DFT results

When a tin substitutional on indium (Sn(In)) in tetragonal ordered In0.5Al0.5N in I-42d (1 in 8) is calculated with r²SCAN, the substitution energy is 1.39 eV.
We ran MACE-MPA-0 (machine-learned potential) on a sulfur substitutional on carbon (S(C)) in trigonal TiMoC in P3m1 (1 in 9) and found that its substitution energy is 1.02 eV.
We ran PBE+D3(BJ) on S substituting for Te (site 2 of 3) in Sc2TeSe in P3m1 (1 in 9) and found that its substitution energy is -1.71 eV.
We ran LDA on a copper substitutional on nickel (Cu(Ni)) in tetragonal LaNiBN in P4/nmm (1 in 8) and found that its substitution energy is 0.95 eV.
When Ni substituting for Cu in lautite (CuAsS) in Pnma (1 in 8) is calculated with AM05 (remark: doubtful: it includes the strain energy of another functional's geometry), the substitution energy is -0.01 eV.
When a cadmium substitutional on aluminum (Cd(Al)) (next to 6 Al and 6 V) in trigonal TiV3Al2C2 in P3m1 (1 in 8) is calculated with PET-OMat-S (machine-learned potential), the substitution energy is 1.20 eV.
When V substituting for Ta in Ta2NbGe6 in C222 (1 in 8) is calculated with SevenNet-l3i5 (machine-learned potential), the substitution energy is 0.47 eV.
When a copper substitutional on mercury (Cu(Hg)) in triclinic Cd2HgZnSe4 in P1 (1 in 4) is calculated with GGA-PBE, the substitution energy is 0.68 eV.